First-principles data

Task: estimate the r²SCAN+rVV10 result for AuBr3I (P1).
Answer: Au–Br nearest-neighbor distance 2.42 Å and Au–I nearest-neighbor distance 2.59 Å

Q: What does r²SCAN give for Cs2Tl3F5 (C2/m)?
A: The Tl–F nearest-neighbor distance is 2.60 Å and the Cs–F nearest-neighbor distance is 3.04 Å.

Q: What does r²SCAN give for AlBaNi (P2_13)?
A: The Ni–Al nearest-neighbor distance is 2.41 Å and the Ba–Ni nearest-neighbor distance is 2.89 Å.

Q: What does r²SCAN give for Cu2MnS4Ti (I-42m)?
A: The Ti–S nearest-neighbor distance is 2.29 Å, the Cu–S nearest-neighbor distance is 2.30 Å and the Mn–S nearest-neighbor distance is 2.40 Å.

Q: What does r²SCAN give for AuC2Hf4Sb (P-6m2)?
A: The Hf–C nearest-neighbor distance is 2.28 Å, the Hf–Au nearest-neighbor distance is 2.93 Å and the Hf–Sb nearest-neighbor distance is 2.99 Å.

Q: What does r²SCAN give for Mo6TiV2 (C2/m)?
A: The V–Mo nearest-neighbor distance is 2.63 Å, the nearest-neighbour spacing d(Mo–Mo) is 2.67 Å and the Ti–Mo nearest-neighbor distance is 2.70 Å.

Q: What does r²SCAN give for MgRhIr2 (Imm2)?
A: The Mg–Ir nearest-neighbor distance is 2.67 Å and the Mg–Rh nearest-neighbor distance is 2.67 Å.

Q: What does r²SCAN give for AlIn5 (I4/mcm)?
A: The In–Al nearest-neighbor distance is 3.01 Å.